Simulation summary

According to DFT (r2SCAN), ScMgB4 (Immm) has a mean interband ε2 from 800 to 2500 nm of 13.

At the r2SCAN+rVV10 level, As3SbSe2Y6 (C2/m, #12) shows a volume of 25.1 Å³ per atom.

At the DFT (r2SCAN) level, ordered Y3In0.5Al0.5 (P4/mmm, #123) shows an electrons per atom (filled shells, Y 4d) of 2.1, a band centre from the Fermi level (filled shells, Y 4d) of -1.21 eV, an electrons per atom (filled shells, In 5s) of 1.2, a band centre from the Fermi level (filled shells, In 5s) of -5.66 eV, an electrons per atom (filled shells, In 5p) of 2.6 and a band centre from the Fermi level (filled shells, In 5p) of -1.65 eV.

At the DFT (r2SCAN) level, Ga2Nb5Sn (Fmmm, #69) shows a reflectance (450 nm) of 53 %, a reflectance (550 nm) of 53 %, a reflectance (633 nm) of 54 % and a reflectance (650 nm) of 54 %.

At the r2SCAN+rVV10 level, Ba4AgGa5Se12 (P-4) shows a field gradient Vzz (Ag) of 5.22 ×10²¹ V/m² and a field gradient's asymmetry (Ag) of 0.35.

At the DFT (r2SCAN) level, Ba2Ge4Rh5 (Fmmm, #69) shows a field gradient Vzz (Ba) of 13.0 ×10²¹ V/m², a field gradient's asymmetry (Ba) of 0.86, a quadrupole coupling size (Ba) of 74.4 MHz, a highest NQR line (Ba) of 41.5 MHz, a field gradient Vzz (Ge) of -8.73 ×10²¹ V/m² and a field gradient's asymmetry (Ge) of 0.55.

At the hybrid DFT (HSE06) level, Ag7PdF12 (R-3) shows a sizes of the largest moments within atomic spheres (Ag) of 0.11 μB.

According to r2SCAN+U, CuF7InNa2 (Pnma, #62) has a net moment of 0.00 μB per atom.

At the r2SCAN shifted to the HSE06 gap level, As6Ca10O24Se (P-3, #147) shows a refractive index at long wavelengths of 1.79, an electronic permittivity of 3.21, a refractive index at 589 nm of 1.82, a birefringence at long wavelengths of 0.000, a birefringence at 589 nm of 0.001 and a Abbe number of 41.

According to DFT (r2SCAN), Co7W (P-6m2, #187) has a magnetisation of 1.15 T and a spin polarisation at Fermi level of -50 %.

According to DFT (r2SCAN), Sr2Pd2Ga3 (C2/m) has an elastic constant (C11) of 94.0 GPa, an elastic constant (C12) of 47.0 GPa, an elastic constant (C13) of 30.2 GPa, an elastic constant (C22) of 121 GPa, an elastic constant (C23) of 59.3 GPa and an elastic constant (C33) of 116 GPa.

According to r2SCAN+rVV10, AlCsTe3Yb (Cmcm, #63) has an electrons per atom (filled shells, Cs 5p) of 6.0, a band centre from the Fermi level (filled shells, Cs 5p) of -10.10 eV, an electrons per atom (filled shells, Yb 5d) of 1.6, an electrons per atom (filled shells, Yb 4f) of 13.8, a band centre from the Fermi level (filled shells, Yb 4f) of -0.14 eV and an electrons per atom (filled shells, Al 3p) of 1.8.

At the r2SCAN+rVV10 level, Ca2Sb2Yb (P-3m1, #164) shows a hole mass (in the ab plane) of 12 m_e and a hole mass (along c) of 14 m_e.

At the DFT (r2SCAN) level, Ga3Pt2SnSr2 (Cm, #8) shows a bulk modulus of 63 GPa.

According to DFT (r2SCAN), As2O8Th2 (Cm, #8) has an energy of formation of -2.70 eV per atom.

At the r2SCAN+rVV10 shifted to the HSE06 gap level, C14H13N2O6V (P-1, #2) shows a refractive index at 589 nm (at 39° from a) of 1.67, a refractive index at 589 nm (at 42° from c) of 2.11 and a refractive index at 589 nm (at 32° from b) of 2.78.